First-principles data

non-crystalline Al$_{50}$N$_{50}$, ruthenium replacing aluminum (Ru$_\text{Al}$), site-to-site average by HSE (remark: this method missed its lab check in oxides; a learned potential made the glass; often inside a band) → E$_{vert}$(+1→+2) referenced to the valence band maximum -0.29 eV, +1 → +2 charge transition level below the conduction band bottom, atoms fixed in the relaxed structure of charge state +1 3.82 eV
non-crystalline Ti$_{33.33}$O$_{66.67}$, interstitial platinum atom (Pt$_\text{i}$), site-to-site average by HSE (remark: this method missed its lab check; a learned potential made the glass; only 3 of 6 sites gave a value) → E$_{vert}$(+1→0) referenced to the valence band maximum 3.80 eV, +1 → 0 charge transition level below the conduction band bottom, atoms fixed in the relaxed structure of charge state +1 0.44 eV
non-crystalline Si$_{36.36}$O$_{45.45}$N$_{18.18}$, carbon replacing nitrogen (C$_\text{N}$), site-to-site average by HSE (remark: this method missed its lab check in oxides; a learned potential made the glass; HSE06 spreads holes too much in silica; only 3 of 6 sites gave a value) → E$_{vert}$(+2→+1) referenced to the valence band maximum 2.58 eV, +2 → +1 charge transition level below the conduction band bottom, atoms fixed in the relaxed structure of charge state +2 2.99 eV